DFT results

Compound & Space group & System & Functional & Result \\
\hline
Cd3S2Se & P3m1 & Ga substituting for Cd (next to 3 S and 1 Se), 16.7% Ga & r2SCAN & unit-cell parameter a 4.232 Å; unit-cell edge length c 10.10 Å; doped-site bond distance d_avg, averaged over the 4 nearest neighbours 2.499 Å; relative change in volume per atom -1.468 % \\
Al4P2AsSb & Pm & tin at the arsenic position (Sn_As), 1 out of 4 & r2SCAN & energy of substitution 2.43 eV \\
GeSi2C3 & P3m1 & neutral C vacancy (next to 1 Ge and 3 Si), 24-atom cell & PBE & mean radial displacement of the defect's first coordination shell (positive outward) 0.049 Å; maximum change in position of a host atom 0.154 Å \\
TaHf2C3 & I4/mmm & (001)-oriented surface, 6.9-Å-thick slab & PBE & workfunction 3.33 eV \\